DFT results

According to r2SCAN ΔSCF on HSE06 geometries, a Si atom (bonded to 4 O at 1.61 to 1.63 Å; bonded to the added O; 5.7 Å into the amorphous SiO2 from the other interface) at a Si dangling bond (backed by three O) with added OH (charge 0; 5.4 Å into the amorphous SiO2 from the interface) in a stack of nitrided SiO2 on Si(001) (remark: atoms' shifts narrowly missed their lab check; one small model of the interface; the frozen core made Si's shifts 12% too large in test molecules; includes this model's interface dipole) has a core-level Si 2p binding-energy shift (relative to the mean line inside the Si without the defect) of 4.01 eV.

At the HSE06 ΔSCF level, a Si atom (bonded to 1 F at 1.59 Å, 1 O at 1.63 Å and 2 Si at 2.32 to 2.33 Å; bonded to the added F; 0.6 Å into the Si from the Si/SiO2 interface at the channel's lower face) at a Si dangling bond (backed by two Si and one O) with added F (charge 0; at the Si/SiO2 interface at the channel's lower face) in a stack of HfO2/SiO2 on Si(001) (model 2) (remark: atoms' shifts narrowly missed their lab check; one small model of the interface; the frozen core made Si's shifts 12% too large in test molecules) shows a core-level Si 2p binding-energy shift (relative to the same atom without the defect) of 0.84 eV.

According to r2SCAN ΔSCF, Si on Hf's site next to Si on Hf's site in HfSiO4 (I41/amd) (charge 0, atom: Si with 5 O at 1.69 to 1.88 Å, part of the defect) (remark: such values missed their lab check; the frozen core may make Si's shifts 10 to 20% too large) has a core-level Si 2p binding-energy shift (relative to the perfect crystal) of 1.87 eV, an initial-state part of the Si 2p shift (relative to the perfect crystal) of 1.98 eV and a final-state (screening) part of the Si 2p shift (relative to the perfect crystal) of -0.11 eV.

According to HSE06 ΔSCF, a Si atom (bonded to 2 O at 1.62 to 1.84 Å and 2 C at 1.85 to 1.87 Å; 1.9 Å from the defect's centre; 0.7 Å into the 4H-SiC from the interface) at a C vacancy (charge +2; 0.8 Å into the 4H-SiC from the interface) in a stack of SiO2 on 4H-SiC(11-20) (remark: atoms' shifts narrowly missed their lab check; one small model of the interface; atoms move off their sites; the frozen core made Si's shifts 12% too large in test molecules) has a core-level Si 2p binding-energy shift (relative to the same atom without the defect) of 2.21 eV.

According to r2SCAN ΔSCF on HSE06 geometries, a Si atom (bonded to 4 Si at 2.37 to 2.61 Å; 2.1 Å from the defect's centre; 6.6 Å into the Si0.75Ge0.25 from the interface) at a Ge vacancy (charge -2; 7.7 Å into the Si0.75Ge0.25 from the interface) in a stack of SiO2 on Si0.75Ge0.25(001) strained to Si (remark: atoms' shifts narrowly missed their lab check; one small model of the interface; the alloy is an ordered stand-in; the frozen core made Si's shifts 12% too large in test molecules) has a core-level Si 2p binding-energy shift (relative to the same atom without the defect) of -0.92 eV.